First-principles data

OH/H-terminated AlN(10-10) (one OH per surface Al, one H per surface N), etch step *Al + *NH + HCl(g) + H2O(g) → *Al-Cl + *NH-H + H2O(g) (HCl splitting its H-Cl bond over Al and NH, with H2O as the proton's relay), 0.93 nm² cell by r²SCAN+rVV10 (remark: the surface is metastable, as it has a lower form) -> length of the newly formed Al–Cl bond in the product 2.30 angstrom, length of the newly formed N–H bond in the product 1.03 angstrom